Computed values

crystal & symmetry & case & functional & remark & result \\
\hline
ZrAgZn2 & Fm-3m & - & rev-vdW-DF2 & - & density of states within about 0.2 eV of the Fermi energy 0.468 states/eV per atom; mean Fermi speed 4.940 10⁵ m/s \\
NiAs-type ScTe & P63/mmc & (11-20) surface, 14.1 Å film & DFT-HSE06 & - & density of states within about 0.2 eV of the Fermi energy 0.508 states/eV per atom \\
CuAu-type NbIr(101) surface & - & film thickness 11.4 Å & DFT-r2SCAN & doubtful: the cells may differ in a second way, such as a distortion that only some of them made, so their differences needn't come from the stated change & density of states within about 0.2 eV of the Fermi energy 0.592 states/eV per atom \\
Co4NiAl5 & P4/mmm, tetragonal & - & HISS & - & density of states within about 0.2 eV of the Fermi energy 0.211 states/eV per atom \\
Ti5Co4Cu & P4/mmm & (110) surface, 8.3 Å film & r²SCAN+rVV10 & doubtful & density of states within about 0.2 eV of the Fermi energy 0.654 states/eV per atom; degree of spin polarisation around E_F 18.96 %; largest on-site spin moment 1.427 μ_B \\
EuGa4(100) surface & I4/mmm, tetragonal & film thickness 6.5 Å & DFT-r2SCAN & doubtful & density of states within about 0.2 eV of the Fermi energy 0.691 states/eV per atom; degree of spin polarisation around E_F 21.24 % \\
SrPdAgAs2(100) surface & P4/nmm, tetragonal & film thickness 6.6 Å & DFT-r2SCAN & - & density of states within about 0.2 eV of the Fermi energy 0.670 states/eV per atom \\
CuFeSb(11-20) surface & R3m, rhombohedral & film thickness 6.1 Å & DFT-PBEsol & doubtful: the cells may differ in a second way, such as a distortion that only some of them made, so their differences needn't come from the stated change & density of states within about 0.2 eV of the Fermi energy 0.547 states/eV per atom; degree of spin polarisation around E_F -23.07 %; largest on-site spin moment 2.506 μ_B \\
La2ZnGa2 & C2/m & - & DFT-r2SCAN & - & density of states within about 0.2 eV of the Fermi energy 0.496 states/eV per atom \\
Hf3ZrC4(110) surface & P4/mmm, tetragonal & film thickness 6.9 Å & r²SCAN+rVV10+SOC & - & density of states within about 0.2 eV of the Fermi energy 0.160 states/eV per atom \\
SrPd2In(11-20) surface & P6_3/mmc, hexagonal & film thickness 9.2 Å & DFT-r2SCAN & doubtful & density of states within about 0.2 eV of the Fermi energy 0.394 states/eV per atom \\
TaV4Mo5(110) surface & P4/mmm, tetragonal & film thickness 8.7 Å & r²SCAN+SOC & doubtful & density of states within about 0.2 eV of the Fermi energy 0.818 states/eV per atom \\
CaPtSiGe2(100) surface & I4mm, tetragonal & film thickness 8.7 Å & DFT-r2SCAN & doubtful & density of states within about 0.2 eV of the Fermi energy 0.352 states/eV per atom \\
ZrRu2Si2 & - & (100) film, about 8 Å thick (on the ordered crystal's own axes), with Co for the outermost Ru & DFT-PBEsol & - & density of states within about 0.2 eV of the Fermi energy 0.688 states/eV per atom \\
NbPtCu & P-6m2, hexagonal & - & DFT-HSE06 & - & density of states within about 0.2 eV of the Fermi energy 0.515 states/eV per atom; mean Fermi speed 6.529 10⁵ m/s \\
PdCu3 & P63/mmc & (10-10) surface, 9.0 Å film & DFT-HSE06 & - & density of states within about 0.2 eV of the Fermi energy 0.203 states/eV per atom \\
NiAgCu5 & I4mm & (100) surface, 5.3 Å film & DFT-r2SCAN & - & density of states within about 0.2 eV of the Fermi energy 0.537 states/eV per atom \\
Ti2Te & I4/mmm & (001) surface, 13.1 Å film & DFT-PBEsol & - & density of states within about 0.2 eV of the Fermi energy 1.332 states/eV per atom \\
Zn2Cr3O8(100) surface & C2/m, monoclinic & film thickness 9.5 Å & DFT-PBEsol & - & density of states within about 0.2 eV of the Fermi energy 0.445 states/eV per atom; degree of spin polarisation around E_F 100 %; largest on-site spin moment 1.762 μ_B \\
Co2SnGe(010) surface & P2_1/c, monoclinic & film thickness 9.4 Å & MS-B86bl & - & density of states within about 0.2 eV of the Fermi energy 0.665 states/eV per atom \\
CaNiPN & P4/nmm, tetragonal & - & r²SCAN+rVV10 & - & density of states within about 0.2 eV of the Fermi energy 0.376 states/eV per atom \\
Hf2NbCN2(100) surface & I4mm, tetragonal & film thickness 9.5 Å & HSEsol & - & density of states within about 0.2 eV of the Fermi energy 0.337 states/eV per atom \\
TaW3(010) surface & Immm, orthorhombic & film thickness 9.0 Å & SOGGA & - & density of states within about 0.2 eV of the Fermi energy 0.692 states/eV per atom \\
ZrPtSi2 & Cmcm, orthorhombic & - & DFT-r2SCAN & - & density of states within about 0.2 eV of the Fermi energy 0.173 states/eV per atom \\